Computed values

## body-centered cubic titanium
GGA-PBEsol results
mass density: 4.822 g/cm3
mean distance to the closest neighbouring atom: 2.777 Å
cell parameter a: 3.206 Å
average Ti-site bond length (8 nearest neighbors): 2.777 Å
experiment: density 4.35 g/cm³ (β, bcc, high-temperature phase), a = 3.32 Å (bcc)

## ZnBaSeTe (R3m, rhombohedral)
GGA-PBEsol results
mass density: 5.836 g/cm3
mean distance to the closest neighbouring atom: 2.925 Å
cell parameter a: 4.365 Å
lattice constant c: 21.17 Å
average Ba-site bond length (6 nearest neighbors): 3.319 Å

## Ni2InBi (Immm)
GGA-PBE results
mass density: 10.32 g/cm3
mean distance to the closest neighbouring atom: 2.787 Å
cell parameter a: 4.542 Å
b-axis length: 4.764 Å
lattice constant c: 6.558 Å
average Bi-site bond length (14 nearest neighbors): 3.036 Å

## Cd2HfSnO6 (cadmium hafnium tin oxide) (P4/mmm, tetragonal)
GGA-PBE results
mass density: 7.569 g/cm3
mean distance to the closest neighbouring atom: 2.194 Å
cell parameter a: 4.091 Å
lattice constant c: 8.103 Å
average Cd-site bond length (12 nearest neighbors): 2.883 Å

## Zn6SSe5 (Cm)
r²SCAN results
mass density: 5.114 g/cm3
mean distance to the closest neighbouring atom: 2.411 Å
cell parameter a: 20.64 Å
b-axis length: 3.975 Å
lattice constant c: 6.879 Å
β (conventional cell): 109.5 deg

## GaInScBN4 (P2/m, monoclinic)
GGA-PBEsol results
mass density: 4.822 g/cm3
mean distance to the closest neighbouring atom: 1.693 Å
cell parameter a: 5.375 Å
b-axis length: 3.407 Å
lattice constant c: 5.682 Å
β (conventional cell): 101.3 deg

## bcc niobium
GGA-PBE results
mass density: 8.557 g/cm3
mean distance to the closest neighbouring atom: 2.861 Å
cell parameter a: 3.304 Å
average Nb-site bond length (8 nearest neighbors): 2.861 Å
experiment: density 8.578 g/cm³ (bcc, single crystal), a = 3.3 Å (293 K, X-ray diffraction)

## SrHgF3 (strontium mercury fluoride) (R3c, rhombohedral)
GGA-PBEsol results
mass density: 6.108 g/cm3
mean distance to the closest neighbouring atom: 2.424 Å
cell parameter a: 6.315 Å
lattice constant c: 16.30 Å
average Sr-site bond length (6 nearest neighbors): 2.419 Å